Within optB88-vdW//rev-vdW-DF2, CH3O adsorbed on the MeCp-precovered Ir(211) surface (1.6 MeCp/nm²) (1.82 nm² cell) (remark: the same calculation in rev-vdW-DF2 missed its lab check on clean surfaces; the clean surface's cell may differ in width) is found to have a ΔΔE_ads vs. clean surface (positive = weaker binding) of 0.11 eV.
HCOOH adsorbed on Mo(110) precovered with 2.3 (EtCp) per nm² (1.75 nm² cell) was studied in RPBE//rev-vdW-DF2 (remark: the same calculation in rev-vdW-DF2 missed its lab check on clean surfaces; the clean surface's cell may differ in width), where its ΔΔE_ads vs. clean surface (positive = weaker binding) equals 0.25 eV.
Within optB88-vdW//rev-vdW-DF2, H2O2 adsorbed on Rh(111) precovered with 1.9 (EtCp) per nm² (1.57 nm² cell) (remark: the same calculation in rev-vdW-DF2 missed its lab check on clean surfaces; an adsorbed state may be short-lived; the clean surface's cell may differ in width) is found to have a ΔΔE_ads vs. clean surface (positive = weaker binding) of -0.06 eV.
CH3 adsorbed on the (0001) surface of ruthenium precovered with 1.3 hfac per nm² (1.59 nm² cell, hfac: hexafluoroacetylacetonate) was studied in RPBE//rev-vdW-DF2 (remark: the same calculation in rev-vdW-DF2 missed its lab check on clean surfaces; the clean surface's cell may differ in width), where its ΔΔE_ads vs. clean surface (positive = weaker binding) equals -0.04 eV.